Computed values

crystal  symmetry  system  method  remark  result  measured
MgZn(CN2)2  I212121  -  r2SCAN+rVV10  -  crystallographic density D_x 2.68 g/cm^3; energy relative to competing phases 58 meV atom⁻¹; energy of cohesion 5.18 eV per atom  -
K2Nd18Te21  C2/m, monoclinic  -  r2SCAN+rVV10  -  crystallographic density D_x 6.42 g/cm^3; energy relative to competing phases 19 meV atom⁻¹; electronic DOS g(E_F) 0.46 per eV per atom  -
RbNbTe2  P63/mmc, hexagonal  -  r2SCAN+rVV10  -  crystallographic density D_x 6.18 g/cm^3; energy of cohesion 3.93 eV per atom  -
MgHfSi2Te6  R3  -  G0W0@r2SCAN (with r2SCAN's spin-orbit coupling added)  -  calculated direct bandgap E_g,dir (G0W0 with SOC) 2.14 eV; calculated direct QP gap minus fundamental QP gap (G_0W_0, SOC included) 0.37 eV  -
AgCu2TaTe4  P-42m, tetragonal  interstitial hydrogen  the study of a defect (r2SCAN, against HSE06's band edges)  -  E_form (mid-gap Fermi level, growth conditions favoring the defect) 1.90 eV  -
NaCaMnV2(PO4)3  C2/c, monoclinic  -  r2SCANh  -  calculated minimum vertical gap between the valence and conduction bands 2.83 eV; crystallographic density D_x 3.71 g/cm^3; energy relative to competing phases 9 meV atom⁻¹  -
ilmenite-type CuVO3  R-3  -  r2SCAN+U  -  calculated minimum vertical gap between the valence and conduction bands 1.13 eV  -
Sr(NO3)2  P21/c, monoclinic  -  r2SCAN+rVV10  -  bulk modulus K 31 GPa  Sr(NO3)2 (phase not stated): bulk modulus 33.7 GPa (293 K, from single-crystal elastic constants)
Pd4GaAl4  R-3m, rhombohedral  -  DFT (r2SCAN)  -  atomic volume 15.2 Å3/atom  -
Cs2B3C13  Pmm2, orthorhombic  -  DFT (r2SCAN)  -  elastic shear modulus 55 GPa; tensile modulus 139 GPa  -
ZrMnNi4 (111) surface  F-43m, cubic  -  DFT (r2SCAN)  on the Mn side of (111), next to Mn, Ni and Zr  E_a(N2(g) dissociative adsorption, r2SCAN) 0.54 eV; energy barrier for N2 dissociation from the molecularly adsorbed state (r²SCAN) 1.65 eV; r2SCAN transition-state energy for N2 dissociation 0.54 eV; r2SCAN dissociative adsorption energy of N2 (adjacent fragments) -1.55 eV  -
orthorhombic BaGe2  -  -  DFT-PBEsol  -  crystallographic density D_x 5.42 g/cm^3; energy relative to competing phases 12 meV atom⁻¹  density 5.14 g/cm³ (orthorhombic BaSi2 type)